- (0001)-oriented α-Al2O3 with its surface hydroxylated to 15.3 bridging OH per nm², Al atom (in CH4AlO; bonded to O and C, and to 2 O of the surface) of the adsorbed product of the step O-AlMe2* + H2O → O-AlMe(OH)* + CH4 (earlier: AlMe3 monomer binds at O-H and loses Me as CH4), coverage 0.73 per nm²: r2SCAN on r2SCAN+rVV10 geometries (remark: the product may have lower forms) Bader charge of Al (ground state) 2.43 e, Bader charge of Al (with the core hole, counting its charge) 2.75 e, adsorbate's gain of Bader electrons with the core hole (which overstates the charge transfer) 0.28